YRuH5 in Immm by r2SCAN shifted to the HSE06 gap → calculated excess of the optical onset over the energy gap 1.30 eV, direct absorption edge (α = 10 μm⁻¹) 4.05 eV, direct optical absorption coefficient α at λ = 589 nm 0.00 per μm, ideal PCE at 0.5 μm absorber thickness (direct transitions only) 4.8 %
Zr10Al3Sb3 in P-62m by r²SCAN → calculated band gap with SOC 0.00 eV
Tl2WBr4Cl2 in C2/m by r2SCAN+U+rVV10 → magnetic moment per atom 0.00 Bohr magnetons per atom
La3AuGeS7 in P6_3 by r²SCAN → mean atoms-in-molecules (AIM) basin volume for La 20.9 Å³, mean atoms-in-molecules (AIM) basin volume for Au 20.1 Å³, mean atoms-in-molecules (AIM) basin volume for Ge 12.1 Å³, mean atoms-in-molecules (AIM) basin volume for S 26.6 Å³
HgZnSe2 in Pna2_1 by r2SCAN+rVV10 → n-type DOS effective mass 0.057 mₑ, electron effective density of states (Nc) at 300 K 3.4e+17 cm⁻³, energy offset of the second conduction band from the first 1.19 eV, hole effective mass mh* 0.89 mₑ, valence band DOS mass 1.3 mₑ, VB effective density of states at 300 K 3.6e+19 cm⁻³
Fr2CdZn3F12 in R-3m by r²SCAN → mean atoms-in-molecules (AIM) basin volume for Fr 41.2 Å³, mean atoms-in-molecules (AIM) basin volume for Cd 13.8 Å³, mean atoms-in-molecules (AIM) basin volume for Zn 7.5 Å³, mean atoms-in-molecules (AIM) basin volume for F 14.5 Å³
Sr2RuInN in P4/mmm by r²SCAN → mean atomic volume 22.9 Å³ per atom
Hf6Ni7Al16 in Fm-3m by r²SCAN → distance between the nearest nickel and aluminum atoms 2.44 Å, distance between the nearest hafnium and aluminum atoms 2.82 Å
BaZn11Al in C2/m by r²SCAN → shortest Zn–Zn bond length 2.58 Å, distance between the nearest zinc and aluminum atoms 2.60 Å, distance between the nearest barium and zinc atoms 3.28 Å
Ca8Ag2Sn in C2/m by r²SCAN → mean atoms-in-molecules (AIM) basin volume for Ca 20.8 Å³, mean atoms-in-molecules (AIM) basin volume for Ag 62.6 Å³, mean atoms-in-molecules (AIM) basin volume for Sn 71.3 Å³
Sr2Au6ZnSn in C2/m by r²SCAN → Sr 4d PDOS at EF (states/eV/Sr atom) 0.34, Au 5d PDOS at EF (states/eV/Au atom) 0.057, Zn 3d PDOS at EF (states/eV/Zn atom) 0.007, Sn 5s PDOS at EF (states/eV/Sn atom) 0.047, Sn 5p PDOS at EF (states/eV/Sn atom) 0.50
La3CBi in Pm-3m by r2SCAN+rVV10 → zz component of the La electric-field-gradient tensor in its principal axis system -39.7 ×10²¹ V/m², η of the EFG at La 0.00, absolute value of the nuclear quadrupole coupling constant of lanthanum 198 MHz, max. NQR freq. (La) 42.3 MHz, zz component of the C electric-field-gradient tensor in its principal axis system 0.00 ×10²¹ V/m², zz component of the Bi electric-field-gradient tensor in its principal axis system 0.00 ×10²¹ V/m²
Ni2CoV3(PO4)6 in P1 by r2SCAN+U shifted to the HSE06 gap → n(0) 1.99, high-frequency relative permittivity 3.98, refractive index at a wavelength of 589 nm 2.18, long-wavelength Δn 0.023, birefringence value (Δn) at λ = 589 nm 0.045, direct absorption edge (α = 1 μm⁻¹) 1.40 eV
SrPuIrO6 in P-31c by r2SCAN+U → mean atomic volume 15.2 Å³ per atom
BaGa2Ge2 in Cmcm by r²SCAN → absolute value of the nuclear quadrupole coupling constant of gallium 13.5 MHz, max. NQR freq. (Ga) 7.42 MHz, zz component of the Ge electric-field-gradient tensor in its principal axis system 4.55 ×10²¹ V/m², η of the EFG at Ge 0.32, absolute value of the nuclear quadrupole coupling constant of germanium 21.5 MHz, max. NQR freq. (Ge) 3.56 MHz
Rb2NaRhCl6 in P-3m1 by r2SCAN+rVV10 → valence-band separation Ev1 − Ev2 0.00 eV